1. orthorhombic Gd2Al3 in Fdd2, (100) surface plane: r2SCAN surface energy γ 1.27 J/m2
2. tetragonal PbSe2 (lead diselenide) in I4/mcm: HSE06 with spin-orbit coupling theoretical bandgap energy 0.00 eV
3. Pb7Sn8NbTe16 in Cm: r2SCAN+rVV10 theoretical bandgap energy 0.00 eV
4. monoclinic TlSbCl4 in P21/c: G0W0@r2SCAN (with r2SCAN's spin-orbit coupling added) theoretical G0W0+SOC direct band gap 5.09 eV, theoretical G₀W₀+SOC gap difference Eg(direct) − Eg(fundamental) 0.18 eV